Simulation summary

crystal & method & remark & adsorption energy ΔE_ads (exothermic negative) [eV] & formation energy w.r.t. HF(g) + SiH4(g) + HI(g) + H2(g) [eV] \\
\hline
SiFI3 adsorbed on Si-terminated MnP-type RhSi(011) (axes b < a < c) & r2SCAN+rVV10//rev-vdW-DF2 & the same calculation in rev-vdW-DF2 missed its lab check; some starts fell apart, so it may be short-lived & -0.92 & -4.24 \\